DFT results

Within r²SCAN+rVV10, La4ScTe7 (Cm) is found to have an avg. Bader vol. (La) of 23.8 Å^3, an avg. Bader vol. (Sc) of 12.5 Å^3 and an avg. Bader vol. (Te) of 43.2 Å^3.
MgMn4O8 (Imm2) was studied in r²SCAN+U, where its avg. Bader vol. (Mg) equals 5.4 Å^3, its avg. Bader vol. (Mn) equals 7.4 Å^3 and its avg. Bader vol. (O) equals 13.6 Å^3.